Simulation summary

RhPt2, (001) film, about 12 Å thick, with Ir for the outermost Pt by HSE -> D(E) averaged from about 0.2 eV below to about 0.2 eV above E_F 1.186 states/eV per atom
Y2PdGe (Amm2), (010) surface, 11.6 Å film by HSE -> D(E) averaged from about 0.2 eV below to about 0.2 eV above E_F 0.462 states/eV per atom
Ta3Mo (#51) by SCAN+rVV10 -> D(E) averaged from about 0.2 eV below to about 0.2 eV above E_F 0.898 states/eV per atom
Ta3TiC2Sn2 (#156) by r²SCAN -> D(E) averaged from about 0.2 eV below to about 0.2 eV above E_F 0.430 states/eV per atom
Au2CuIn (I4/mmm) by LDA -> D(E) averaged from about 0.2 eV below to about 0.2 eV above E_F 0.276 states/eV per atom, mean magnitude of the group velocity on the Fermi surface 13.40 10⁵ m/s
Ba5Ca (#189) by HSE12s -> D(E) averaged from about 0.2 eV below to about 0.2 eV above E_F 1.306 states/eV per atom
PuNiC2 (#38), (010) surface, 6.8 Å film by PBEsol+SOC -> D(E) averaged from about 0.2 eV below to about 0.2 eV above E_F 1.712 states/eV per atom, maximum local spin moment 4.735 Bohr magnetons, maximum magnitude of the site-projected orbital moment 2.591 Bohr magnetons
Sr3Cu2Ga7 (C2/m), (100) surface, 9.1 Å film by HSE -> D(E) averaged from about 0.2 eV below to about 0.2 eV above E_F 0.371 states/eV per atom
ZrTiSn, (001) film, about 8 Å thick (on the ordered crystal's own axes), with Ga for the outermost Sn by LDA -> D(E) averaged from about 0.2 eV below to about 0.2 eV above E_F 1.784 states/eV per atom, maximum local spin moment 0.000 Bohr magnetons
W3B (#63), (010) surface, 13.8 Å film by OFR2 -> D(E) averaged from about 0.2 eV below to about 0.2 eV above E_F 0.610 states/eV per atom
Sc3PdO (#63), (110) surface, 6.4 Å film by r²SCAN -> D(E) averaged from about 0.2 eV below to about 0.2 eV above E_F 0.768 states/eV per atom
Nb5Pd2 (I4/mmm), (100) surface, 6.6 Å film by rev-vdW-DF2 -> D(E) averaged from about 0.2 eV below to about 0.2 eV above E_F 1.310 states/eV per atom